{"compound": "IrAl", "space_group": "Pm-3m", "system": "randomly placed F atoms on Ir sites, 11.8 per 100 lattice sites, or 24% of the Ir sites", "method": "DFT (PBEsol)", "remark": "the lattice partly rebuilt itself on relaxing; not fully relaxed", "typical nearest-neighbour F–F separation [Å]": 2.33, "typical shortest F–Ir distance for each F atom [Å]": 2.91, "typical shortest F–Al distance for each F atom [Å]": 1.90, "typical nearest-neighbour Ir–Ir separation [Å]": 2.92, "typical shortest Ir–Al distance for each Ir atom [Å]": 2.53, "typical nearest-neighbour Al–Al separation [Å]": 2.86}